r2SCAN+rVV10 run on (001)-oriented CoGa₂ surface in Cmcm, 12.1 Å thick film finished: surface formation energy = 1.78 J/m^2
GGA-PBEsol run on AgGa₇ in Fm3̄m, neutral C interstitial defect, Ga-rich environment, 32 atoms per supercell (remark: doubtful) finished: defect formation energy = 2.45 eV
HSE run on (112̄0)-oriented Fe₂Co₂Ni surface in R3m, 4.9 Å thick film (remark: doubtful: it includes the strain energy of another functional's geometry) finished: surface formation energy = 1.84 J/m^2
PBEsol+DMFT run on Fe₃Ge in Pm3̄m, Re atom occupying a Fe lattice site, doped with 16.7% rhenium finished: largest long-lived d-shell local moment in the paramagnetic state = 1.762 μ_B, largest instantaneous d-shell moment m_inst = 2.300 μ_B
HSE run on Ti3V2C5 in C2/m, (010) surface, 6.3 Å film finished: work function = 3.99 eV
GGA-PBEsol run on FeCoPtNi in Pmmm, Cu substituting for Co, 25% Cu finished: electronic density of states near the Fermi level (within about 0.4 eV) = 0.808 states/eV per atom, spin polarization P close to the Fermi level = -42.97 %, net μ_spin per cell = 20.8 μ_B, maximum atom-resolved spin moment = 2.888 μ_B
HSE12s run on (112̄0)-oriented CaNbB₄ surface in P6/mmm, 9.3 Å thick film (remark: doubtful: it includes the strain energy of another functional's geometry) finished: surface formation energy = 2.66 J/m^2
HSE run on CaPb₂Br₆ in C2/m, ultrathin sheet, 2-layer finished: calculated Eg (direct) = 4.194 eV